Calculated properties

With PBEsol, we obtain for Li6CS (P-6m2) (-1.5% isotropic strain within the (0001) plane) a DOS within ~0.2 eV of E_F of 0.115 states/eV per atom, a strain energy per atom of 2.391 meV/atom and a mean in-plane stress (negative in compression) of -1.976 GPa.